Formula; Theory; Remark; Energy of a form that breaks surface bonds, relative to the lowest intact form [eV]
a 2-atom Mo cluster on Si(111), with one CH3 on each top Si atom; r2SCAN+rVV10; "this method missed its lab check; reactions weren't searched for, so a lower one may exist"; -2.22
a 4-atom Rh cluster on TiN(111), with a full layer of O in the places of the next N; r2SCAN+rVV10; "an idealized termination; this method missed its lab check; reactions weren't searched for, so a lower one may exist"; -0.29